Calculated properties

| compound | space group | theory | remark | result |
|---|---|---|---|---|
| Ho<sub>2</sub>O<sub>2</sub>Se | #164 | HSE06 | 4f levels left out | computed direct gap E<sub>g</sub>^dir 3.31 eV; computed band gap in the presence of spin-orbit coupling 2.98 eV |
| RuIrSb<sub>4</sub>C<sub>6</sub>O<sub>6</sub>F<sub>26</sub> | #1 | HSE06 | - | computed direct gap E<sub>g</sub>^dir 2.35 eV |
| CdZn<sub>4</sub>Se<sub>4</sub>S | #44 | HSE06 | - | computed direct gap E<sub>g</sub>^dir 2.35 eV; computed band gap in the presence of spin-orbit coupling 2.23 eV |
| CdSb<sub>2</sub>O<sub>6</sub> | #162 | HSE06 | - | computed direct gap E<sub>g</sub>^dir 3.84 eV |